Simulation summary

ωB97M-V/SMD//B3LYP-D4 predicts that the third TS in the oxidation of the Ga-P linkage of Ga(OH)2(H2O)-PH2 (cluster model of GaP) by H2O2 in water (no further explicit waters, etchant at 1 mol/L, multistep oxidation; at this point: P-O forms, Ga-P breaks, O-O breaks and H transfer) (remark: probably too high, as this functional overestimates saddles with a long O-O bond) has a Wiberg index of the scissile Ga–P bond to the leaving group of 0.20, an IAO net charge q(Ga) of the central atom of 1.32 e and a q_IAO(leaving P) of 0.36 e. DFT-HSE06 predicts that missing O atom near the interface of an Al2SiO5 film on GaN(0001) (4.8 Å from the N-face GaN (000-1) interface (interface 2) into the amorphous Al2SiO5, bonded to 3 Al, E_F at the GaN VBM, O2-molecule reservoir) (remark: one site in one model; not converged with the cell's size; not checked against measurements) has a formation energy of the defect with charge q = 0 of 6.16 eV. r2SCAN on HSE06 geometries predicts that the Rh_Hf defect in ordered Hf0.5Zr0.5O2 in Pc (polar orthorhombic phase, Hf and Zr in alternate (001) planes, charge -2, spin 1/2, about C1 symmetry, nucleus: O with 1 Hf at 2.03 Å and 2 Zr at 2.03 to 2.12 Å, 2.83 Å from the atom with the most spin) (remark: in a test radical the isotropic part was over 25% off the all-electron value) has an a_iso(¹⁷O) of -12.1 MHz and a ¹⁷O dipolar hyperfine coupling T (A∥ = a_iso + 2T) of -1.76 MHz. harmonic transition-state theory on RPBE//rev-vdW-DF2 gives Ti(CH3)Cl3* → TiCl3* + CH3* on silicon-terminated C54-TiSi2(111) with 17.6 preadsorbed Ti/nm² (periodic surface cell of 1.36 square nanometres) (remark: may be too fast, as any rise to the separated fragments isn't counted) a log10 of the probability of reaction per surface impingement from the gas at 300 °C of 0.0. ωB97M-V/SMD//B3LYP-D4 predicts that the first intermediate in the aqueous cleavage of the Mo-O bond of MoO2(OH)-OMoO2OH (a cluster model of MoO3) by two HF (3 further explicit waters, etchant at 1 mol/L, its parts already together, a path on which the metal first binds the new group; at this point: with the bond whole and a new group other than water on the metal) has a Wiberg index of the scissile Mo–O bond to the leaving group of 0.78. HSE06 on r2SCAN geometries predicts that a Ga atom (bonded to 4 O; 3.18 Å from the defect) at an O vacancy (charge +2; the missing O was bonded to 1 Ga and 3 Zn; nearest metals Zn at 2.2 Å, Ga at 2.2 Å, Zn at 2.2 Å, Zn at 2.6 Å and Ga at 3.2 Å) in a-InGaZnO (In:Ga:Zn = 2:1:3) (remark: such values missed their lab check; a learned potential made the glass; includes a lasting rearrangement of the glass) has a gallium-71 quadrupolar coupling C_Q of 22.0 MHz. LAK on r2SCAN geometries predicts that an O atom (bonded to 3 In and 1 Ga; 2.58 Å from the defect) at interstitial H (charge -1; as a hydroxyl; nearest metals In at 2.5 Å, In at 2.6 Å, In at 2.7 Å, Ga at 2.8 Å and Ga at 3.1 Å) in amorphous oxide of In and Ga in the atomic ratio 2:1 (remark: such values missed their lab check; a learned potential made the glass; metals trap two of the electrons, and in HSE06 such forms are almost never as stable as charge +1; includes a lasting rearrangement of the glass) has a C_Q(¹⁷O) of -1.64 MHz. BEEF-vdW on rev-vdW-DF2 geometries gives an ordered monolayer of the amine C8H19N (R-NH2 → RNH2*, R = octyl) on bare WC(0001), ending in W (Γ = 4.55 molecules nm⁻², 1/cell) (remark: this kind of calculation missed its lab check; such changes were mostly too negative) a coating-induced work function change of -2.75 eV. PBEsol on HSE06 geometries predicts that the (P_Si + Va_Si) complex in 3C-silicon carbide in F-43m (3C polytype, charge 0, spin 3/2, about Cs symmetry, nucleus: C with 1 P at 1.75 Å and 2 Si at 1.86 Å, 3.4 Å from the atom with the most spin) has a carbon-13 contact hyperfine coupling of 38.1 MHz, a b(¹³C) (where A∥ = a + 2b) of 11.6 MHz and a net spin within the atom's Voronoi cell of 0.399 electrons. r2SCAN+rVV10 predicts that the reaction Si-H + HBr → Si-Br + H2 of one molecule with one Si-H bond in hydrogenated amorphous silicon carbide (SiC:H) with 42% H (modelled as Si40C44H60) (at one 1.49 Å bond picked for a low product, with the attacked Si bonded to 1 H and 3 C, and the leaving H to 1 Si, with the molecule beside it, before it reacts) (remark: the glass is a bond-switching model) has an internuclear distance r between the attacked silicon and the leaving hydrogen of 1.53 Å, a distance of the molecule's bromine atom from the attacked silicon atom of 3.83 Å, a distance between the Br of the molecule and the transferred H of 1.49 Å and an interatomic distance from the departing H to the transferring H of 1.25 Å. DD-PBE0 on HSE06 geometries gives the (Y_Al + Zn_Al) complex in wurtzite aluminum nitride (charge 0, spin 1/2, about Cs symmetry, nucleus: N with 3 Al at 1.85 to 1.87 Å and 1 Zn at 1.97 Å, 3.08 Å from the atom with the most spin, mean of 2 alike) a ¹⁴N isotropic hyperfine coupling constant of 3.40 MHz, a dipolar hyperfine coupling T of ¹⁴N (A∥ = A_iso + 2T) of 3.74 MHz, a quadrupolar coupling constant C_Q for nitrogen-14 of 0.92 MHz and a net spin within the atom's Voronoi cell of 0.069 electrons. r2SCAN+rVV10 predicts that an orthorhombic (Pca2_1) Hf0.5Zr0.5O2(001) ferroelectric capacitor with Au(111) electrodes at zero bias (8 cation planes thick, ordered alloy, fcc Au strained to fit the film, abrupt single-domain model, polarization counted from cubic fluorite, polarized from bottom to top, with one O moved from the film's outermost layer into the electrode at the top interface, one per 79 Å², neutral cell, planes counted from the interface that the polarization points away from) (remark: not checked against measurements; an electrode reconstructed; the defect may be spread over several sites) has a layer-projected DOS at the Fermi energy, cation layer 7 of 0.0035 per eV per cation and a layer-projected DOS at the Fermi energy, cation layer 8 of 0.051 per eV per cation. PBE0-D3(BJ)/SMD//B3LYP-D4 with no outer waters predicts that the aqueous equilibrium [Cr(C3H4N2)(H2O)5]³⁺ + C3H4N2 ⇌ [Cr(C3H4N2)2(H2O)4]³⁺ + H2O (ligand, in any protonation state: pyrazole) (remark: the same calculation in ωB97M-V/SMD missed its lab check; the method's mean absolute error on like measurements is 10.0 log units) has a log K for binding at 25 °C of 4.5. RPBE//r2SCAN+rVV10 gives the reaction Al(CH3)3(g) → Al(CH3)2* + CH3* (dissociative adsorption) at the two atoms of one dimer (bare As and bare As) on clean AlAs(001) with a c(4×4)β surface reconstruction (the dimer sits at the centre of its block, 1.28 nm² lateral cell) (remark: r2SCAN+rVV10 missed its lab check on barriers) an activation energy E_a measured from the adsorbed state of 1.59 eV, a transition-state energy relative to the separated reactants of 1.75 eV, an E_a (reverse) of 1.72 eV and an effective barrier (largest climb from any state to a later one along the reaction path) of 1.75 eV. DFT-r2SCAN predicts that the Tc_Ti defect in antiferrodistortive strontium titanate (total magnetic moment 3 μB for q = 0 and 2 μB for q = -1) (remark: one charge would lose its carrier to a band; depends on the cell's size; may include a distortion of the host itself; such values missed their lab check) has an emission FWHM at 0 K for hole capture in charge state -1 of 0.40 eV. B2GP-PLYP-D3(BJ)//ωB97X-D3(BJ) gives the gas-phase dissociative ionization e⁻ + Pt(CO)3(SMe2) → Pt(CO)2(SMe2) + CO⁺ + 2 e⁻ (remark: not checked against measurements) a minimum energy thermochemically required for the reaction at 0 K of 14.80 eV.